Crystal & Space group & System & Method & Remark & Result \\
\hline
O vacancy in the vicinity of the a-SiO$_2$/a-ZrO$_2$ interface & - & 4.7 Å into the amorphous ZrO2 from interface 2, at a site bonded to 2 Zr, Fermi level at the VBM of amorphous ZrO2, against O2 molecules & HISS & one site in one model; not checked against measurements & formation energy, charge state +1 1.84 eV; formation energy, charge state 0 6.76 eV \\
Si-I & - & $\mathrm{Cr_{i}}$-$\mathrm{Ga_{Si}}$, charge +1, spin 2, about Cs symmetry & DD-PBE0 on HSE06 geometries & - & total spin population on the Cr atoms 3.42 electrons; total spin population on the Ga atoms -0.01 electrons; total spin population on the Si atoms 0.58 electrons \\
rutile GeO$_2$ & - & $\mathrm{N_{O}}$ defect, net spin 1 μB at charge +2 and 0 μB at charge +1, in a metastable form at charge +2 & DD-r2SCAN + one-dimensional multiphonon theory with HSE06 coupling & one charge is never the lowest (negative U); from an extrapolated curve; such values missed their lab check badly, and real capture can be far faster & direct non-radiative multiphonon capture cross-section for holes at 300 K, defect initially in charge state +1 1.1e-17 cm² \\
6-layer stack of BN in Ab Ca Ab Ca Ab Bc stacking & - & sites lettered from the bottom, anions in capitals & rev-vdW-DF2 with spin-orbit coupling & not checked against measurements & proportion of the conduction-band-edge state localised in layer 5 from the bottom 37 %; proportion of the conduction-band-edge state localised in layer 6 from the bottom 36 % \\
amorphous InGaO_x (In/Ga = 2/1) & - & O atom (bonded to 2 In and 1 Ga at 1.86 to 2.07 Å), defect-free, quenched sample 3 & LAK on r2SCAN geometries & such values missed their lab check; a learned potential made the glass & NQCC C_Q for ¹⁷O 4.92 MHz \\
WO3 & P21/c & Rh on W's site & HSE06 & - & shortest Rh–O bond length, q = +3 1.77 Å; displacement of Rh from the lattice site in charge state +3 0.23 Å; shortest Rh–O bond length, q = +1 1.75 Å; displacement of Rh from the lattice site in charge state +1 0.22 Å; shortest Rh–O bond length, q = 0 1.75 Å; displacement of Rh from the lattice site in charge state 0 0.21 Å \\
CH$_3$CH(CH$_3$)OH adsorbed on Mo(110) with a precoverage of 1.8 CH$_2$CHCHCH$_2$ nm⁻² & - & 1.12 nm² cell & r2SCAN+rVV10//rev-vdW-DF2 & the same calculation in rev-vdW-DF2 missed its lab check on clean surfaces; the layer has a lower arrangement that the search missed & adsorption energy ΔE$_{ads}$ (exothermic negative) -0.96 eV; adsorption energy relative to that on the clean surface (positive = destabilized) 0.24 eV \\
amorphous InZnO_x (In/Zn = 5/1) & - & O atom (neighbours In at 2.12 Å (which has 5 O), In at 2.12 Å (6 O), In at 2.18 Å (6 O), Zn at 2.32 Å (5 O)), defect-free, quenched sample 7 & r2SCAN ΔSCF & not checked against measurements; a learned potential made the glass & O 1s core-level shift (CLS) from the mean O binding energy in the pristine film -0.28 eV \\
chlorinated m-HfO$_2$($\bar{1}$11) with 9.2 Cl/nm² & - & reaction Hf* + CNCH3(g) → Hf(CNCH3)* at a top Hf atom (originally bonded to 4 O and 3 Cl), 1.31 nm² cell & ωB97M-V//r2SCAN+rVV10 & not checked against measurements; includes the strain of a crowded layer; may include a rearrangement of the surface & energy of reaction for ligand uptake -1.40 eV \\
amorphous indium gallium zinc oxide with an atomic ratio of In:Ga:Zn = 3:2:1 & - & O atom (neighbours Ga at 2.00 Å (which has 5 O), In at 2.06 Å (6 O), In at 2.11 Å (6 O), In at 2.20 Å (6 O)), defect-free, quenched sample 2, 1 eV broadening, energy scale calibrated to ZnO's measured peak & r2SCAN with a full core hole & not checked against measurements; a learned potential made the glass & O K-edge absorption intensity at the top of peak 1 of 2 (as a cross section) 0.89 Mb; cross section at the 2nd of 2 maxima in the O K-edge NEXAFS 0.87 Mb \\
aqueous Si(OH)$_3$-OSi(OH)$_3$ + H$_3$PO$_4$ reaction (Si–O cleavage, SiO$_2$ cluster model) & - & 2 further explicit waters, etchant at 1 mol/L, associative path & ωB97M-V/C-PCM//B3LYP-D4 & this method missed its lab check & relative Gibbs energy of the pre-reactive complex (25 °C, separated reactants as zero) -3.8 kJ mol⁻¹; ΔG$_{TS1}$ relative to the sum of the isolated reactants (Si–O bond making, T = 25 °C) 27.8 kJ mol⁻¹; free-energy difference at 25 °C (first intermediate, an adduct, minus separated reactants) 27.7 kJ mol⁻¹; ΔG of TS2 vs. separated reactants (H transfer, 25 °C) 62.4 kJ mol⁻¹; ΔG of the second intermediate vs. separated reactants (adduct, 25 °C) 46.6 kJ mol⁻¹; Gibbs free energy change from the isolated reactants to transition state 3 (silicon–oxygen bond scission) at 25 °C 63.7 kJ mol⁻¹ \\
amorphous GaZnO_x (Ga/Zn = 1/5) & - & O atom (bonded to 4 Zn; 2.83 Å from the defect) at an O vacancy holding one H (charge +1; as H on metal; the missing O was bonded to 5 Zn; nearest metals Zn at 2.1 Å, Zn at 2.1 Å, Zn at 2.4 Å, Zn at 2.4 Å and Zn at 2.8 Å) & LAK on r2SCAN geometries & such values missed their lab check; a learned potential made the glass & NQCC C_Q for ¹⁷O 2.52 MHz \\
cubic SiC (3C, F-43m) doped with 7.6×10²⁰ cm⁻³ B (1.56% of the Si sites) & - & periodic array of neutral dopants, at the undoped r2SCAN lattice, no spin-orbit coupling & HSE06 on r2SCAN geometries & not checked against measurements & Fermi velocity relative to that of the undoped band, corrected for supercell zone folding 0.98; retained spectral weight (unfolded band, Fermi surface) 92 %; B character of the band at the Fermi surface 1.4 %; site-projected band weight at the Fermi surface (replaced atom, before doping) 0.4 % \\
In-doped polar orthorhombic HfO$_2$ (Pca2₁) with In on 6.25% of cation sites and charge-compensating vacancies on 1.56% of O sites & - & (001) film at +2% biaxial strain, one quasi-random Hf30In2O63 cell, lowest unconstrained path found for polarization reversal in 32 formula units & r2SCAN+rVV10 & not checked against measurements; the path passes a structure below both polar states; its saddle is one of uniform reversal & energy barrier to polarisation reversal, ΔE$_b$ 22.7 meV per formula unit \\
reaction Ru(CH3)Cp(CO)2* + O* → Ru(CH3)(CO)2* + cyclo[CH(O)CHCHCHCH]* on Ru(0001) & - & - & harmonic transition-state theory on RPBE//rev-vdW-DF2 & a ligand is bound by another atom than usual; only an estimate, as no saddle converged & log₁₀(k_−1/s⁻¹), reverse step, per site with θ = 1 for each reacting adsorbate, T = 300 °C 1.6 \\
reactant complex of the gas-phase abstraction Ru(C6H6)(chd) + F → Ru(cyclo[CH2CHCHCHCHCH])(C6H6) + HF & - & doublet; chd: 1,3-cyclohexadiene & r2SCAN-D4//ωB97X-D3(BJ) & not checked against measurements & ΔH(298 K) relative to separated reactants -256.9 kJ mol⁻¹ \\
H-passivated AlN(0001), except at the reaction site & - & reaction GaCl(g) + NH2* → NH(GaHCl)* (insertion in a surface bond) at a surface Al atom, H on three top atoms in four, a neighbouring Al bears H, 1.00 nm² cell & r2SCAN+rVV10 & the surface rearranged as it relaxed & Bader charge of the reacting N atom at the transition state -1.76 e; Bader charge of the reacting H atom at the transition state -0.07 e; Bader charge of the reacting Ga atom at the transition state 1.05 e \\
SiI4 adsorbed on Si-terminated HfSi(210) (axes b < c < a) & - & - & detailed balance with unit sticking on optB88-vdW//rev-vdW-DF2 & the same calculation in rev-vdW-DF2 missed its lab check on binding energies; an adsorbate has partly split; a pose with a barely broken bond is lower; some starts fell apart, so it may be short-lived & base-10 logarithm of the desorption rate constant in s⁻¹ at 200 °C -20.2; base-10 logarithm of the desorption rate constant in s⁻¹ at 300 °C -13.9; base-10 logarithm of the desorption rate constant in s⁻¹ at 400 °C -9.4 \\
a free-standing (001) film of 6 cation layers cut from tetragonal (P42/nmc) Hf0.5Zr0.5O2 & - & indexed on a 3.6 × 3.6 × 5.2 Å cell, Hf and Zr in alternate planes, at +1.5% biaxial strain, bare & r2SCAN+rVV10 & not checked against measurements; it may have no barrier to the lower form; only metastable; the k-mesh can miss a band edge & ionization energy averaged over both surfaces 7.50 eV; EA (average of both surfaces) 3.21 eV; computed bandgap energy (counting any surface states) 4.29 eV \\
4H-SiC & P63mc & O on C's site next to S on C's site, 4H polytype, charge +1, spin 1/2, on the hexagonal site of C and the hexagonal site of C, about C1 symmetry, nucleus: Si with 3 C at 1.83 to 1.85 Å and 1 S at 2.17 Å, 4.55 Å from the atom with the most spin & r2SCAN on HSE06 geometries & probably depends on the cell's size; sensitive to the k-mesh & integrated spin magnetization in the atom's Voronoi volume 0.011 electrons \\
otherwise hydrogen-terminated Ge(110) surface & - & band of the bend of GeH bonded to three Ge (4 modes per cell) beside the reacting site before the step H2S(g) → SH* + H* (at two bonded surface atoms (bare Ge and bare Ge)), 1.4 nm² cell & rev-vdW-DF2 & - & harmonic vibrational frequency (intensity-weighted average) 542 cm-1 \\
amorphous In-Ga-Zn oxide (In:Ga:Zn = 2:1:3) & - & O atom (bonded to 1 Ga and 3 Zn; 3.88 Å from the defect) at interstitial H (charge -1; as a hydroxyl; nearest metals Zn at 2.4 Å, Zn at 2.5 Å, Ga at 2.5 Å, In at 2.8 Å and Ga at 3.0 Å) & HSE06 on r2SCAN geometries & such values missed their lab check; a learned potential made the glass; metals trap two of the electrons, and in HSE06 such forms are almost never as stable as charge +1; includes a lasting rearrangement of the glass & NQCC C_Q for ¹⁷O -2.06 MHz \\
amorphous GaZnO_x (Ga/Zn = 2/1) & - & O atom (bonded to 2 Ga and 1 Zn; to 3 Ga and 1 Zn without the defect; 3.06 Å from the defect) at an O vacancy (charge +2; the missing O was bonded to 2 Ga and 1 Zn; nearest metals Ga at 2.1 Å, Zn at 2.1 Å, Ga at 2.5 Å, Zn at 2.8 Å and Ga at 3.1 Å) & r2SCAN & such values missed their lab check; a learned potential made the glass; includes a lasting rearrangement of the glass & NQCC C_Q for ¹⁷O 4.16 MHz; quadrupolar asymmetry parameter η$_Q$ 0.56 \\
adlayer of atomic Rh on Rh(100) & - & 1.16 nm² cell & optB88-vdW//rev-vdW-DF2 & not checked against measurements; at best metastable in rev-vdW-DF2; lies above a mixture of thinner and denser layers in rev-vdW-DF2 & adlayer formation energy per adsorbate at 15.5/nm², with bulk Rh as the reference state 0.14 eV \\
*Si$_3$H$_8$ decomposition to *SiH$_3$SiH$_2$ + *SiH$_3$ over the Si-terminated (110) facet of Mo$_3$Si already covered by 14.8 F adatoms per nm² & - & 1.35 nm² cell & harmonic transition-state theory on RPBE//rev-vdW-DF2 & the surface itself rearranges; the layer rearranges into a higher form than its reference, and a lower one may exist; the layer rearranges into a lower form than its reference; the layer has a lower arrangement that the search missed; counts from the reactant's rearranged layer; the top may be too high, as its layer is in a higher form than the reactant's; may include a further rebuilding of the surface; the barrier may be too low, as DFT didn't follow the whole path; an earlier saddle may be higher & log₁₀(k_−1/s⁻¹), reverse step, per site with θ = 1 for each reacting adsorbate, T = 300 °C -15.2 \\
single Na adatom on monolayer WS$_2$ & - & - & PBEsol & the same calculation in r2SCAN+rVV10 missed its lab check on barriers & adatom migration barrier for hopping in the most favorable direction 0.064 eV \\
AlSc & Pm$\bar{3}$m & unsupported nanowire of diameter 1 nm with its axis along [111], made, 24 atoms per repeat, as Al12Sc12, 300 K, current along the wire & RPBE on rescaled r2SCAN geometries & not checked against measurements; partly reconstructed from the ideal cut; very sensitive to the Fermi level & conductance in the ballistic limit 1.03 G₀; ballistic conductance per unit cross-sectional area 0.0986 ×10¹⁵ S/m²; Sharvin conductance per unit area relative to the bulk value 0.258; conductivity relative to bulk at the same constant relaxation time 0.0358; G↑/(G↑ + G↓) in the ballistic limit (↑ = majority spin) 53 % \\
SiCl4 adsorbed on Ru/Si-terminated CsCl-type RuSi(110) precovered with 16.5 Ru per nm² & - & 0.97 nm² cell & r2SCAN+rVV10//rev-vdW-DF2 & the same calculation in rev-vdW-DF2 missed its lab check on clean surfaces; the program warned about an electronic state; it binds differently on the clean surface & adsorption energy relative to that on the clean surface (positive = destabilized) -0.59 eV \\
interstitial fluorine in amorphous gallium zinc oxide (Ga:Zn = 5:1) & - & charge -1, as a fluoride ion, with F bonded to Ga at 2.09 Å, Ga at 2.10 Å, Ga at 2.23 Å, Ga at 2.30 Å & r2SCAN & a learned potential made the glass & highest harmonic wavenumber of the defect with the host atoms frozen 402 cm-1; net charge on that F (Bader partitioning) -0.82 e \\
hydroxylated β-Ga2O3(010), with 5.8 terminal OH and 5.8 bridging OH per nm² & - & O atom (in C5H7O2; bonded to C; accepting 2 H bonds from O) of reacted acetylacetone (enol) (split into C5H7O2 (on Ga) and H (on O)), coverage 0.73 per nm² & PBEsol ΔSCF on r2SCAN+rVV10 geometries & not checked against measurements; other products may be lower & core-level shift (CLS) of O 1s with respect to O bound to C in the free acetylacetone molecule -0.48 eV \\
cubic GaP & - & $\mathrm{S_{P}}$-$\mathrm{Cd_{Ga}}$, in its lowest form at each charge & r2SCAN & not checked against measurements & relaxation volume in charge state 0 9.5 Å³; strain derivative of the formation energy in charge state 0 under tensile biaxial strain in the (001) plane -59 meV/%; dE_f/dε for uniaxial stress ∥ [110] (ε > 0 in tension, q = 0, min. over orientations) -33 meV/%; maximum ∂E$_{form}$/∂ε over orientations, uniaxial tension along [110] with lateral relaxation, charge state 0 -26 meV/% \\
aqueous reaction Si(OH)$_3$-OH + H$_3$O⁺ (acid hydrolysis of the Si-O bond) & - & 4 further explicit waters, etchant at 1 mol/L, associative path & r2SCAN-D4/SMD//B3LYP-D4 & this method missed its lab check; in ωB97M-V/SMD it lies below a neighboring minimum, so is no barrier from that side; probably too high, as the hydronium must stay beside the bond & ΔG$_{TS1}$ referenced to the separate reactants (Si–O bond making and H transfer, T = 25 °C) 56.4 kJ mol⁻¹ \\